Simulation summary

the Ca2MgAsSb (100) surface (Cmc21, no. 36) (4.4 Å film) was studied in HSE06, where its electron affinity equals 2.8 eV.

A V_Se[0] center (next to 4 Zn) in ordered Mg0.5Zn0.5Se (Cm, no. 8) (under +0.8% of biaxial strain in the (10-10) plane ({211} on the underlying cubic axes), 32-atom cell, from the pure elements) was studied in PET-OMat-S (machine-learned potential), where its formation energy equals 3.3 eV.